First-principles data

At the DFT-PBEsol level, the (100) surface of CeThO4 (P4/mmm) shows a surface energy of 1.10 J/m².
According to DFT-HSE06, Al1 As1 Mg1 Te1 (Pna21) has a calculated band gap of 2.77 eV.